Simulation summary

Calculations on Na3Li3CoCl8 (#166) with r²SCAN+U yield an average spin moment m_s per Co site including the moments it induces of 3 μ_B.

With r²SCAN, we obtain for ordered HfGa0.5Al1.5 (#166) (remark: metallic, and in good metals electrons carry most of the heat) a κ_e at room temperature (Wiedemann–Franz, PBEsol) of 24 W/(m K), a Pugh's ratio B/G of 1.25, a longitudinal sound velocity of 5.64 km s⁻¹, a shear wave velocity of 3.51 km s⁻¹, a mean acoustic wave velocity of 3.87 km s⁻¹, a Debye characteristic temperature of 449 K and a minimum phonon thermal conductivity of 1.1 W/(m K).

Calculations on NiPd4Pt2 (#65) with r²SCAN yield a real dielectric function ε_1(633 nm) of -20 and an optical dielectric constant (imaginary part, 633 nm) of 20.

Calculations on Ba2CrO5 (#12) with r²SCAN shifted to the HSE06 gap yield a long-wavelength limit of the optical refractive index n_∞ of 2.02, a high-frequency dielectric constant ε_∞ of 4.10, a n at 589 nm of 2.18, a long-wavelength birefringence of 0.059, a refractive-index anisotropy at 589 nm of 0.106 and a threshold energy for direct absorption of 1 per micrometer of 2.44 eV.

Calculations on PbZrO4 (#109) with r²SCAN yield a m*_DOS (electrons) of 0.30 m₀, an effective density of states in the conduction band at room temperature of 4.1e+18 cm⁻³, an energy distance from the lowest conduction band to the next of 0.95 eV, an effective mass of a hole (m*_h) of 2.0 m₀, a density-of-states mass m_d* for holes of 1.9 m₀ and a N_V (300 K) of 6.7e+19 cm⁻³.

With r²SCAN, we obtain for PdCu4Ag (#216) a zz component of the Pd electric-field-gradient tensor in its principal axis system of 0.00 ×10²¹ V/m², a zz component of the Cu electric-field-gradient tensor in its principal axis system of -1.15 ×10²¹ V/m², an asymmetry parameter η of the Cu EFG tensor of 0.00, a Cu quadrupolar coupling magnitude of 6.13 MHz, a position of the highest-frequency peak in the copper NQR spectrum of 3.07 MHz and a zz component of the Ag electric-field-gradient tensor in its principal axis system of 0.00 ×10²¹ V/m².

Calculations on LaMg9Pd2 (#141) with r²SCAN yield a density of states at the Fermi energy of 0.62 per eV per atom.

With r²SCAN, we obtain for CaYAl3O7 (P21) a m*_DOS (electrons) of 0.50 m₀, an effective density of states in the conduction band at room temperature of 9e+18 cm⁻³, an energy distance from the lowest conduction band to the next of 0.94 eV, an effective mass of a hole (m*_h) of 9.2 m₀, a density-of-states mass m_d* for holes of 11 m₀ and a N_V (300 K) of 9.6e+20 cm⁻³.

Calculations on Rb3NbF7 (Cm) with r²SCAN yield an energy above the convex hull of 21 meV/atom, a cohesion energy of 4.53 eV atom⁻¹ and a theoretical density of 3.72 g cm⁻³.

Calculations on SrAu2Si (#63) with r²SCAN yield a ħω_p (intraband, unscreened) of 3.68 eV, a lowest unscreened intraband plasma energy over electric-field directions of 2.89 eV, a lowest volume plasmon energy E_p of 12.35 eV, a −ε_1/ε_2 at 633 nm of 0.00, a solar-weighted absorptance of an optically thick sample of 48 % and a visible transmittance T_vis at a film thickness of 10 nm of 36 %.

Calculations on Ba2IrInN (#123) with r²SCAN+rVV10 yield a real dielectric function ε_1(633 nm) of -7.8 and an optical dielectric constant (imaginary part, 633 nm) of 7.0.

With r²SCAN, we obtain for Li6UTi2N6 (P-31m) a density of states at the Fermi energy of 0.15 per eV per atom.

Calculations on Ag2UBr6 (#148) with r²SCAN+U yield an abs(m_spin) on U (SOC) of 1.86 μ_B and a net spin magnetisation including spin-orbit coupling of 1.90 μB per formula unit.

Calculations on BaZn2Ga2 (#139) with r²SCAN yield an ε_2 at 3 eV excluding the intraband (Drude) term of 14 and an ε_2 at 5 eV excluding the intraband (Drude) term of 5.3.

Calculations on V6Rh12Zn (#148) with r²SCAN yield an occupation n_3d per V atom of 3.8, a mean energy of the filled vanadium 3d states measured from the Fermi level of -2.26 eV, an occupation n_4d per Rh atom of 8.2, a mean energy of the filled rhodium 4d states measured from the Fermi level of -3.15 eV, an occupation n_3d per Zn atom of 10 and a mean energy of the filled zinc 3d states measured from the Fermi level of -7.14 eV.

Calculations on TiTaV4 (#216) with r²SCAN yield a reflectance trough wavelength of 400 nm and a dip reflectivity R_dip of 54 %.

With r²SCAN+rVV10 shifted to the HSE06 gap, we obtain for K2Li2USe4 (#12) an index of refraction at 589 nm for light polarized 3° from the c-axis of 2.12, a principal refractive index at 589 nm (axis close to the bc-plane normal) of 2.21 and an index of refraction along b at a wavelength of 589 nm of 2.36.

Calculations on C10H10Br4I2N2O2U (#2) with r²SCAN+rVV10 shifted to the HSE06 gap yield a long-wavelength limit of the optical refractive index n_∞ of 1.86, a high-frequency dielectric constant ε_∞ of 3.46, a n at 589 nm of 1.92, a long-wavelength birefringence of 0.351, a refractive-index anisotropy at 589 nm of 0.402 and an Abbe value of 19.

Calculations on La4Co3O9 (#62) with r²SCAN+U yield a magnetic moment per atom of 0.00 μ_B/atom.

Calculations on K2LaIO6 (#225) with r²SCAN yield a CBM effective mass of 0.57 m₀.

With r²SCAN, we obtain for Bi3BO6 (#62) a m*_DOS (electrons) of 3.1 m₀, an effective density of states in the conduction band at room temperature of 1.4e+20 cm⁻³, an energy distance from the lowest conduction band to the next of 0.00 eV, an effective mass of a hole (m*_h) of 1.7 m₀, a density-of-states mass m_d* for holes of 1.8 m₀ and a N_V (300 K) of 6.3e+19 cm⁻³.

With r²SCAN, we obtain for Cs2CaCd2Se4 (#12) a r2SCAN band gap before spin-orbit correction of 2.08 eV.

With r²SCAN+rVV10 shifted to the HSE06 gap, we obtain for Sb2Te2S (Pnma) a theoretical optical absorption onset relative to E_g of 0.07 eV, a threshold energy for direct absorption of 10 per micrometer of 0.58 eV and a η_max of an ideal 0.5 μm thick solar cell (direct transitions only) of 8.6 %.

Calculations on Ti4Cr2Al3C3 (#15) with r²SCAN yield an orbital-resolved DOS at E_F for Ti 3d (eV⁻¹ per Ti atom) of 0.58, an orbital-resolved DOS at E_F for Cr 3d (eV⁻¹ per Cr atom) of 0.80, an orbital-resolved DOS at E_F for Al 3p (eV⁻¹ per Al atom) of 0.12 and an orbital-resolved DOS at E_F for C 2p (eV⁻¹ per C atom) of 0.062.